Compound, Symmetry, Case, Theory, Remark, Result
LaYGeI2, "R3m, no. 160", "sheet, 2-layer-thick film", HSE06, "doubtful: the run may have ended in a false, metastable or unconverged electronic or spin state", calculated smallest direct gap 0.497 eV
ordered CaTe0.75Se0.25, "Pm-3m, no. 221", "point defect Bi_Ca (next to 2 Se and 4 Te), x_Bi = 25%", HSE06, doubtful, net spin moment of the cell 0.325 μB; largest spin moment on one atom 0.127 μB